Simulation summary

HfO2 (space group Pca21), Ta on Hf's site, charge -2, spin 1/2, about C1 symmetry, nucleus: O with 4 Hf at 2.13 to 2.25 Å, 3.67 Å from the atom with the most spin
functional: r2SCAN on HSE06 geometries
remark: this charge is never the stable one; the electron may be partly the host's own
oxygen-17 quadrupole coupling constant (QCC): -1.60 MHz
spin-up minus spin-down electron count in the atom's Voronoi cell: 0.021 electrons

HfSiO4 (space group I4_1/amd), hydrogen–fluorine defect pair (H_i–F_O), charge +1, spin 1/2, about C1 symmetry, nucleus: O with 1 Si at 1.64 Å and 2 Hf at 2.14 to 2.27 Å, 2.19 Å from the atom with the most spin
functional: PBEsol on HSE06 geometries
remark: this charge is never the stable one; the sign means little, as η is near 1
oxygen-17 quadrupole coupling constant (QCC): -2.73 MHz